Ba4ZrRu3O12 in R-3m by r²SCAN → field gradient Vzz (Zr) 1.24 ×10²¹ V/m², field gradient's asymmetry (Zr) 0.01, quadrupole coupling size (Zr) 5.26 MHz, highest NQR line (Zr) 1.58 MHz